First-principles data

compound  system  method  ⟨r(Co–O_carbonyl)⟩ [Å]  average cobalt–water bond length [Å]  number of solute–outer water hydrogen bonds with the solute as donor  H-bond count with outer waters (solute as acceptor)
water-solvated [Co(C5H7O2)2(H2O)2] complex  octahedral, quartet, ligand bound by 4 carbonyl O; ligand, in any protonation state: acetylacetonate  B3LYP-D4/C-PCM with 12 explicit outer waters  2.085  2.151  4  6